DFT (PBE) run on trigonal Al3NiPt(11-20) (space group P3m1, No. 156), t_film = 6.2 Å finished: work function Φ = 4.61 eV
PBE+D2 run on B20 CoSi (space group P213), (001) surface, 6.6 Å film finished: work function Φ = 4.52 eV [measured: CoSi (P213): work function = 4.87 eV (polycrystal)]